{"compound": "triclinic C17H13Cl2NO4", "space_group": "P-1, #2", "method": "HSE", "calculated direct band gap [eV]": 3.46, "calculated band gap including spin-orbit coupling [eV]": 3.41}